Simulation summary

crystal; space group; theory; result
Ca6PdSb2; P-62m; r2SCAN+rVV10; net spin magnetisation including spin-orbit coupling 0.52 μB per formula unit
AlIrTi; P6₃/mmc; r2SCAN; "Js 0.11 T; spin polarization at EF 15 %"
TlLa2NpO8; P2/m; r2SCAN; "electron effective mass for density of states calculations 12 m_e; conduction band effective density of states Nc at room temperature 1e+21 cm⁻³; energy separation between the two lowest conduction bands 0.62 eV; mh 2.0 m_e; density of states effective mass of holes 2.0 m_e; NV (300 K) 7e+19 cm⁻³"
Mn₂Sb₃; R-3c; r2SCAN; "magnitude of the Sb quadrupole coupling constant 318 MHz; highest pure quadrupole resonance frequency of antimony 94.0 MHz"
Au₃CaSn₂; C2/m; r2SCAN; N(EF) including spin-orbit coupling 0.31 per eV per atom
Ca₃Si; Pnma; r2SCAN; D(EF) 0.23 per eV per atom
Cl₅LiRbY; C2/c; r2SCAN + spin-orbit coupling; "spin-splitting energy ΔE (VB) 0.00 meV; linear spin-splitting coefficient for holes 0.00 eV Å; conduction-band spin splitting 0.00 meV; spin-splitting strength α in the conduction band 0.00 eV Å"
GaMnO₆Ru; P4₂nm; HSE06; calculated band gap Eg 1.09 eV
CuGa₁₂Mg₃; P4/mmm; r2SCAN; "reflectivity (450 nm) 86 %; reflectivity (550 nm) 86 %; reflectivity (633 nm) 89 %; reflectivity (650 nm) 90 %"
B19 MoRh; -; r2SCAN; "plasma energy ħω_p 6.96 eV; vF,rms 6.06 ×10⁵ m/s; ρ0 × λ 6.41 ×10⁻¹⁶ Ω m²; plasma frequency along the direction where it is lowest 6.55 eV; maximum plasma energy ħω_p 7.68 eV; ρλ product along the best axis 5.24 ×10⁻¹⁶ Ω m²"
Ca₂LuSe₃; P-3m1; r2SCAN; "interband ε2 at 3 eV 0.61; interband ε2 at 5 eV 6.3"
Cs₂F₆KNp; R-3m; r2SCAN; formation energy from the elements -3.39 eV/atom